DFT results

At the r²SCAN+D3(BJ)-ATM level, the V_O× defect (site 2 of 7) in MgCdZn₅O₇ (R3m, #160) (42-atom host supercell, chemical potentials taken from the elemental phases) shows a defect formation energy of 4.21 eV. According to r²SCAN+rVV10, the Mn_Rh defect (site 1 of 2) in Rh₃Co₁₃ (P6̄m2, #187) (1 out of 9) has a density of states N(E) averaged over approximately EF ± 0.4 eV of 0.789 states/eV per atom, a spin polarization near the Fermi level of -63.36 %, a net magnetic moment of the simulation cell (spin only) of 83.93 μB and a largest atomic spin magnetic moment of 3.559 μB. At the PET-OMat-S (machine-learned potential) level, KTlTe₂ (I4/mcm, #140) shows a bulk modulus B0 of 15 GPa. According to HSE06 hybrid DFT, YRu₂Zn₂C (P4/mmm, #123) has a bulk modulus B0 of 170 GPa. According to r2SCAN meta-GGA, V₇Si (I4/mmm, #139) has a volume of 13.1 A^3/atom. At the r²SCAN+rVV10 level, the Co_Zn defect in ilmenite-type ZnGeO₃ (Co doping level: 25%) shows a net magnetic moment of the simulation cell (spin only) of 3 μB and a largest atomic spin magnetic moment of 2.616 μB. According to WC, the V_Ag× defect in AgCu₄Sn (F4̄3m, #216) (24 atoms per supercell) has a density of states N(E) averaged over approximately EF ± 0.4 eV of 0.402 states/eV per atom. According to r²SCAN+rVV10, the V_Ir× defect (site 2 of 2) in Zr₂CrIr₂CuAl₂ (P4̄m2, #115) (32 atoms per supercell) has a density of states N(E) averaged over approximately EF ± 0.4 eV of 0.378 states/eV per atom, a spin polarization near the Fermi level of 19.44 %, a net magnetic moment of the simulation cell (spin only) of 11.32 μB and a largest atomic spin magnetic moment of 3.413 μB. According to rev-vdW-DF2, Sn₂SbAsSTe₄ (C2/m, #12) has a mixing enthalpy with respect to P3̄m1 Sn₂Sb₂STe₄ and P3̄m1 Sn₂As₂STe₄ of 4.578 meV atom⁻¹. According to HLE17, B20 PtAl has a density of states N(E) averaged over approximately EF ± 0.4 eV of 0.248 states/eV per atom. At the r2SCAN meta-GGA level, ZnSnPSb (Cc, #9) shows a volume of 26.5 A^3/atom. At the WC level, the Znᵢ× defect in Mg₃Y₃Ir₂Zn (P31m, #157) (27 atoms per supercell) shows a density of states N(E) averaged over approximately EF ± 0.4 eV of 0.633 states/eV per atom. At the PET-OMat-S (machine-learned potential) level, the V_In× defect (site 3 of 5) in In₅NP₂As₂ (Cm, #8) (30-atom host supercell, chemical potentials taken from the elemental phases) shows a defect formation energy of 2.26 eV. According to PET-MAD-S 1.6 (machine-learned potential), SrCa₃Ag₈Al₈ (I4mm, #107) has a Hill shear modulus of 18.90 GPa, a Young's modulus (Voigt–Reuss–Hill average) of 51.57 GPa, a highest Γ-point phonon frequency of the simulation cell of 285.9 cm-1, a mixing enthalpy with respect to P4/nmm SrAg₂Al₂ and P4/nmm CaAg₂Al₂ of 2.455 meV atom⁻¹, a ν_VRH of 0.364 and a polycrystalline longitudinal sound velocity of 4.179 km s⁻¹. At the DFT (PBEsol) level, a (100) slab of BaZnGe₃ (I4mm, #107) (4.7-Å-thick slab) (remark: doubtful) shows a density of states N(E) averaged over approximately EF ± 0.2 eV of 0.521 states/eV per atom. At the r2SCAN meta-GGA level, the Ru_Fe defect in Nb₂FeGa₃ (P6₃/mmc, #194) (1 out of 6) shows a density of states N(E) averaged over approximately EF ± 0.4 eV of 0.462 states/eV per atom, a spin polarization near the Fermi level of -16.41 %, a net magnetic moment of the simulation cell (spin only) of 10.65 μB and a largest atomic spin magnetic moment of 2.086 μB. At the WC level, Zr₃SnN (Cmcm, #63) shows a density of states N(E) averaged over approximately EF ± 0.4 eV of 0.510 states/eV per atom. At the r2SCAN meta-GGA level, VTc (Pm3̄m, #221) shows an E_f of -0.45 eV atom⁻¹. According to HSE06 hybrid DFT, Mg₂Zn₅Te₇ (Imm2, #44) has a computed width of the largest electronic gap close to EF of 2.431 eV and a computed ε(lowest unoccupied) − ε(highest occupied) of 2.431 eV. According to r2SCAN meta-GGA, a (100) slab of InP (P4₂/mnm, #136) (10.8-Å-thick slab) has a surface formation energy of 0.47 J/m^2. In the lab, InP (F-43m) shows a surface energy of 0.86 J/m² ((110) face, fracture surface energy). According to r2SCAN meta-GGA, the Hᵢ× defect in Y₂MnSnO₆ (R3, #146) (40 atoms per supercell) has a net magnetic moment of the simulation cell (spin only) of 19 μB and a largest atomic spin magnetic moment of 4.296 μB. According to r²SCAN+D3(BJ), a (101̄0) slab of Sc₂ZrO (P6₃/mmc, #194) (8.2-Å-thick slab) has a computed band-gap energy of 0.00 eV. According to DFT (PBEsol), a (100) slab of PuPt₂Si₂ (P4/nmm, #129) (4.2-Å-thick slab) (remark: not the ground state; doubtful: differences from other cells or methods may come from unequal k-meshes, smearings or other settings) has a largest atomic spin magnetic moment of 4.986 μB. According to DFT (PBEsol), the Oᵢ× defect in Rh₃CoAl₄ (P4/mmm, #123) (32-atom host supercell, chemical potentials taken from the elemental phases) has a defect formation energy of 0.67 eV.